First-principles data

orthorhombic Au2Na4SbAs (Amm2, no. 38) | optB88-vdW | energy of mixing from Na2AuSb and Na2AuAs in the Cmcm structure 5.423 meV/atom